First-principles data

bare Ru(0001), surface Ru atom (bonded to 9 Ru, and to Cl of the adsorbate; level with the adsorbate-free surface's top heavy atom; one of 5 alike) beside reacted WOCl4 (split into Cl3OW (on Ru) and Cl (on Ru)), coverage 0.99 per nm² / r²SCAN ΔSCF on r²SCAN+rVV10 geometries (remark: its lab check passed, but had no case like this; other products may be lower) / BE(Ru 3d5/2) relative to the Fermi edge with single-line experimental calibration: 279.72 eV / Ru 3d5/2 CLS relative to the substrate component: -0.28 eV / Ru 3d5/2 initial-state shift vs. the substrate line: -0.22 eV / relaxation contribution to the Ru 3d5/2 chemical shift with respect to the substrate peak: -0.06 eV